Relaxed structures from a DFT study of SiF4 adsorbed on Ir(100)

They can include metastable forms and reference structures, such as a clean host or a free molecule. Learned potentials proposed many of the starting structures, and made any amorphous part.

A slab (F4Ir80Si), relaxed in rev-vdW-DF2 with the first 48 atoms held:
85
Lattice="10.9144 0 0 0 10.9144 0 0 0 27.5" pbc="T T F"
Ir 0 0 6
Ir 2.729 0 6
Ir 5.457 0 6
Ir 8.186 0 6
Ir 0 2.729 6
Ir 2.729 2.729 6
Ir 5.457 2.729 6
Ir 8.186 2.729 6
Ir 0 5.457 6
Ir 2.729 5.457 6
Ir 5.457 5.457 6
Ir 8.186 5.457 6
Ir 0 8.186 6
Ir 2.729 8.186 6
Ir 5.457 8.186 6
Ir 8.186 8.186 6
Ir 1.364 1.364 7.929
Ir 4.093 1.364 7.929
Ir 6.822 1.364 7.929
Ir 9.55 1.364 7.929
Ir 1.364 4.093 7.929
Ir 4.093 4.093 7.929
Ir 6.822 4.093 7.929
Ir 9.55 4.093 7.929
Ir 1.364 6.822 7.929
Ir 4.093 6.822 7.929
Ir 6.822 6.822 7.929
Ir 9.55 6.822 7.929
Ir 1.364 9.55 7.929
Ir 4.093 9.55 7.929
Ir 6.822 9.55 7.929
Ir 9.55 9.55 7.929
Ir 0 0 9.859
Ir 2.729 0 9.859
Ir 5.457 0 9.859
Ir 8.186 0 9.859
Ir 0 2.729 9.859
Ir 2.729 2.729 9.859
Ir 5.457 2.729 9.859
Ir 8.186 2.729 9.859
Ir 0 5.457 9.859
Ir 2.729 5.457 9.859
Ir 5.457 5.457 9.859
Ir 8.186 5.457 9.859
Ir 0 8.186 9.859
Ir 2.729 8.186 9.859
Ir 5.457 8.186 9.859
Ir 8.186 8.186 9.859
Ir 1.364 1.364 11.82
Ir 4.093 1.364 11.82
Ir 6.821 1.364 11.821
Ir 9.55 1.364 11.82
Ir 1.364 4.093 11.819
Ir 4.093 4.093 11.82
Ir 6.821 4.093 11.82
Ir 9.55 4.093 11.82
Ir 1.364 6.822 11.82
Ir 4.093 6.822 11.82
Ir 6.822 6.822 11.821
Ir 9.55 6.822 11.82
Ir 1.364 9.55 11.82
Ir 4.093 9.55 11.821
Ir 6.821 9.55 11.821
Ir 9.55 9.55 11.821
Ir 0 0 13.64
Ir 2.728 0 13.641
Ir 5.457 0 13.641
Ir 8.186 0 13.641
Ir 0.001 2.729 13.639
Ir 2.728 2.729 13.641
Ir 5.457 2.729 13.64
Ir 8.186 2.729 13.64
Ir 0 5.457 13.64
Ir 2.729 5.457 13.639
Ir 5.457 5.457 13.641
Ir 8.186 5.457 13.641
Ir 0 8.186 13.64
Ir 2.728 8.185 13.64
Ir 5.457 8.186 13.64
Ir 8.186 8.186 13.641
F 0.027 2.754 17.016
F 2.561 3.22 17.034
F 0.89 5.182 17.035
Si 1.156 3.716 17.546
F 1.146 3.707 19.119

A slab (F4Ir80Si), relaxed in rev-vdW-DF2 with the first 48 atoms held:
85
Lattice="10.9144 0 0 0 10.9144 0 0 0 27.5" pbc="T T F"
Ir 0 0 6
Ir 2.729 0 6
Ir 5.457 0 6
Ir 8.186 0 6
Ir 0 2.729 6
Ir 2.729 2.729 6
Ir 5.457 2.729 6
Ir 8.186 2.729 6
Ir 0 5.457 6
Ir 2.729 5.457 6
Ir 5.457 5.457 6
Ir 8.186 5.457 6
Ir 0 8.186 6
Ir 2.729 8.186 6
Ir 5.457 8.186 6
Ir 8.186 8.186 6
Ir 1.364 1.364 7.929
Ir 4.093 1.364 7.929
Ir 6.822 1.364 7.929
Ir 9.55 1.364 7.929
Ir 1.364 4.093 7.929
Ir 4.093 4.093 7.929
Ir 6.822 4.093 7.929
Ir 9.55 4.093 7.929
Ir 1.364 6.822 7.929
Ir 4.093 6.822 7.929
Ir 6.822 6.822 7.929
Ir 9.55 6.822 7.929
Ir 1.364 9.55 7.929
Ir 4.093 9.55 7.929
Ir 6.822 9.55 7.929
Ir 9.55 9.55 7.929
Ir 0 0 9.859
Ir 2.729 0 9.859
Ir 5.457 0 9.859
Ir 8.186 0 9.859
Ir 0 2.729 9.859
Ir 2.729 2.729 9.859
Ir 5.457 2.729 9.859
Ir 8.186 2.729 9.859
Ir 0 5.457 9.859
Ir 2.729 5.457 9.859
Ir 5.457 5.457 9.859
Ir 8.186 5.457 9.859
Ir 0 8.186 9.859
Ir 2.729 8.186 9.859
Ir 5.457 8.186 9.859
Ir 8.186 8.186 9.859
Ir 1.364 1.364 11.82
Ir 4.093 1.364 11.82
Ir 6.822 1.364 11.82
Ir 9.55 1.364 11.821
Ir 1.364 4.093 11.82
Ir 4.093 4.093 11.819
Ir 6.822 4.093 11.82
Ir 9.55 4.093 11.82
Ir 1.364 6.822 11.82
Ir 4.093 6.822 11.82
Ir 6.822 6.822 11.82
Ir 9.55 6.822 11.821
Ir 1.364 9.55 11.821
Ir 4.093 9.55 11.82
Ir 6.822 9.55 11.821
Ir 9.55 9.55 11.821
Ir 0 0 13.641
Ir 2.729 0 13.641
Ir 5.457 0 13.64
Ir 8.185 0 13.641
Ir 0 2.729 13.64
Ir 2.729 2.728 13.64
Ir 5.457 2.729 13.639
Ir 8.186 2.729 13.64
Ir 0 5.457 13.641
Ir 2.728 5.458 13.639
Ir 5.457 5.456 13.641
Ir 8.186 5.457 13.641
Ir 0 8.186 13.64
Ir 2.729 8.185 13.641
Ir 5.457 8.186 13.64
Ir 8.185 8.185 13.641
F 5.441 2.726 17.014
F 3.031 3.638 17.037
F 5.026 5.269 17.027
Si 4.503 3.876 17.544
F 4.517 3.87 19.117

A slab (F4Ir80Si), relaxed in rev-vdW-DF2 with the first 48 atoms held:
85
Lattice="10.9144 0 0 0 10.9144 0 0 0 27.5" pbc="T T F"
Ir 0 0 6
Ir 2.729 0 6
Ir 5.457 0 6
Ir 8.186 0 6
Ir 0 2.729 6
Ir 2.729 2.729 6
Ir 5.457 2.729 6
Ir 8.186 2.729 6
Ir 0 5.457 6
Ir 2.729 5.457 6
Ir 5.457 5.457 6
Ir 8.186 5.457 6
Ir 0 8.186 6
Ir 2.729 8.186 6
Ir 5.457 8.186 6
Ir 8.186 8.186 6
Ir 1.364 1.364 7.929
Ir 4.093 1.364 7.929
Ir 6.822 1.364 7.929
Ir 9.55 1.364 7.929
Ir 1.364 4.093 7.929
Ir 4.093 4.093 7.929
Ir 6.822 4.093 7.929
Ir 9.55 4.093 7.929
Ir 1.364 6.822 7.929
Ir 4.093 6.822 7.929
Ir 6.822 6.822 7.929
Ir 9.55 6.822 7.929
Ir 1.364 9.55 7.929
Ir 4.093 9.55 7.929
Ir 6.822 9.55 7.929
Ir 9.55 9.55 7.929
Ir 0 0 9.859
Ir 2.729 0 9.859
Ir 5.457 0 9.859
Ir 8.186 0 9.859
Ir 0 2.729 9.859
Ir 2.729 2.729 9.859
Ir 5.457 2.729 9.859
Ir 8.186 2.729 9.859
Ir 0 5.457 9.859
Ir 2.729 5.457 9.859
Ir 5.457 5.457 9.859
Ir 8.186 5.457 9.859
Ir 0 8.186 9.859
Ir 2.729 8.186 9.859
Ir 5.457 8.186 9.859
Ir 8.186 8.186 9.859
Ir 1.364 1.365 11.82
Ir 4.093 1.364 11.82
Ir 6.822 1.365 11.821
Ir 9.55 1.365 11.82
Ir 1.364 4.093 11.82
Ir 4.093 4.093 11.821
Ir 6.821 4.093 11.821
Ir 9.55 4.093 11.821
Ir 1.364 6.821 11.82
Ir 4.093 6.821 11.82
Ir 6.822 6.821 11.821
Ir 9.55 6.821 11.82
Ir 1.364 9.55 11.819
Ir 4.093 9.55 11.82
Ir 6.821 9.55 11.82
Ir 9.55 9.55 11.82
Ir 0.001 -0.001 13.64
Ir 2.728 0.001 13.64
Ir 5.457 0 13.641
Ir 8.186 0 13.64
Ir 0 2.729 13.64
Ir 2.728 2.728 13.641
Ir 5.457 2.728 13.641
Ir 8.186 2.728 13.641
Ir 0 5.457 13.64
Ir 2.728 5.457 13.641
Ir 5.457 5.457 13.641
Ir 8.186 5.457 13.641
Ir 0.001 8.187 13.64
Ir 2.728 8.185 13.64
Ir 5.457 8.186 13.641
Ir 8.186 8.186 13.64
F 0.061 8.243 17.016
F 2.277 9.556 17.05
F 0.032 10.819 17.012
Si 0.782 9.54 17.544
F 0.755 9.542 19.116

A slab (F4Ir80Si), relaxed in rev-vdW-DF2 with the first 48 atoms held:
85
Lattice="10.9144 0 0 0 10.9144 0 0 0 27.5" pbc="T T F"
Ir 0 0 6
Ir 2.729 0 6
Ir 5.457 0 6
Ir 8.186 0 6
Ir 0 2.729 6
Ir 2.729 2.729 6
Ir 5.457 2.729 6
Ir 8.186 2.729 6
Ir 0 5.457 6
Ir 2.729 5.457 6
Ir 5.457 5.457 6
Ir 8.186 5.457 6
Ir 0 8.186 6
Ir 2.729 8.186 6
Ir 5.457 8.186 6
Ir 8.186 8.186 6
Ir 1.364 1.364 7.929
Ir 4.093 1.364 7.929
Ir 6.822 1.364 7.929
Ir 9.55 1.364 7.929
Ir 1.364 4.093 7.929
Ir 4.093 4.093 7.929
Ir 6.822 4.093 7.929
Ir 9.55 4.093 7.929
Ir 1.364 6.822 7.929
Ir 4.093 6.822 7.929
Ir 6.822 6.822 7.929
Ir 9.55 6.822 7.929
Ir 1.364 9.55 7.929
Ir 4.093 9.55 7.929
Ir 6.822 9.55 7.929
Ir 9.55 9.55 7.929
Ir 0 0 9.859
Ir 2.729 0 9.859
Ir 5.457 0 9.859
Ir 8.186 0 9.859
Ir 0 2.729 9.859
Ir 2.729 2.729 9.859
Ir 5.457 2.729 9.859
Ir 8.186 2.729 9.859
Ir 0 5.457 9.859
Ir 2.729 5.457 9.859
Ir 5.457 5.457 9.859
Ir 8.186 5.457 9.859
Ir 0 8.186 9.859
Ir 2.729 8.186 9.859
Ir 5.457 8.186 9.859
Ir 8.186 8.186 9.859
Ir 1.364 1.364 11.821
Ir 4.093 1.364 11.821
Ir 6.822 1.364 11.82
Ir 9.55 1.364 11.82
Ir 1.364 4.093 11.821
Ir 4.093 4.093 11.82
Ir 6.821 4.093 11.82
Ir 9.55 4.093 11.82
Ir 1.364 6.822 11.82
Ir 4.092 6.822 11.82
Ir 6.822 6.822 11.819
Ir 9.55 6.821 11.82
Ir 1.364 9.55 11.82
Ir 4.093 9.55 11.82
Ir 6.822 9.55 11.82
Ir 9.551 9.55 11.82
Ir 0 0 13.641
Ir 2.729 0 13.64
Ir 5.458 0 13.641
Ir 8.186 0 13.64
Ir 0 2.729 13.641
Ir 2.729 2.729 13.64
Ir 5.457 2.729 13.64
Ir 8.186 2.728 13.64
Ir 0 5.458 13.641
Ir 2.729 5.457 13.64
Ir 5.457 5.456 13.639
Ir 8.186 5.458 13.64
Ir 0 8.185 13.64
Ir 2.729 8.186 13.64
Ir 5.457 8.186 13.64
Ir 8.185 8.185 13.64
F 7.645 5.499 17.025
F 5.672 7.156 17.032
F 8.094 8.036 17.024
Si 7.138 6.897 17.545
F 7.144 6.896 19.118

A slab (F4Ir80Si), relaxed in rev-vdW-DF2 with the first 48 atoms held:
85
Lattice="10.9144 0 0 0 10.9144 0 0 0 27.5" pbc="T T F"
Ir 0 0 6
Ir 2.729 0 6
Ir 5.457 0 6
Ir 8.186 0 6
Ir 0 2.729 6
Ir 2.729 2.729 6
Ir 5.457 2.729 6
Ir 8.186 2.729 6
Ir 0 5.457 6
Ir 2.729 5.457 6
Ir 5.457 5.457 6
Ir 8.186 5.457 6
Ir 0 8.186 6
Ir 2.729 8.186 6
Ir 5.457 8.186 6
Ir 8.186 8.186 6
Ir 1.364 1.364 7.929
Ir 4.093 1.364 7.929
Ir 6.822 1.364 7.929
Ir 9.55 1.364 7.929
Ir 1.364 4.093 7.929
Ir 4.093 4.093 7.929
Ir 6.822 4.093 7.929
Ir 9.55 4.093 7.929
Ir 1.364 6.822 7.929
Ir 4.093 6.822 7.929
Ir 6.822 6.822 7.929
Ir 9.55 6.822 7.929
Ir 1.364 9.55 7.929
Ir 4.093 9.55 7.929
Ir 6.822 9.55 7.929
Ir 9.55 9.55 7.929
Ir 0 0 9.859
Ir 2.729 0 9.859
Ir 5.457 0 9.859
Ir 8.186 0 9.859
Ir 0 2.729 9.859
Ir 2.729 2.729 9.859
Ir 5.457 2.729 9.859
Ir 8.186 2.729 9.859
Ir 0 5.457 9.859
Ir 2.729 5.457 9.859
Ir 5.457 5.457 9.859
Ir 8.186 5.457 9.859
Ir 0 8.186 9.859
Ir 2.729 8.186 9.859
Ir 5.457 8.186 9.859
Ir 8.186 8.186 9.859
Ir 1.364 1.364 11.82
Ir 4.093 1.364 11.821
Ir 6.822 1.364 11.821
Ir 9.55 1.364 11.821
Ir 1.364 4.093 11.82
Ir 4.093 4.093 11.82
Ir 6.821 4.093 11.821
Ir 9.55 4.093 11.82
Ir 1.364 6.822 11.819
Ir 4.093 6.822 11.82
Ir 6.822 6.822 11.82
Ir 9.55 6.822 11.82
Ir 1.364 9.55 11.82
Ir 4.093 9.55 11.82
Ir 6.821 9.55 11.821
Ir 9.55 9.55 11.82
Ir 0 0 13.641
Ir 2.729 0 13.64
Ir 5.457 0 13.641
Ir 8.186 0 13.641
Ir 0 2.729 13.641
Ir 2.729 2.728 13.64
Ir 5.457 2.729 13.641
Ir 8.186 2.729 13.641
Ir 0 5.456 13.64
Ir 2.728 5.458 13.64
Ir 5.457 5.458 13.64
Ir 8.186 5.457 13.641
Ir 0 8.187 13.64
Ir 2.728 8.185 13.64
Ir 5.457 8.185 13.64
Ir 8.186 8.186 13.641
F 2.535 5.503 17.02
F 0.312 6.805 17.04
F 2.551 8.08 17.023
Si 1.803 6.795 17.545
F 1.817 6.793 19.119
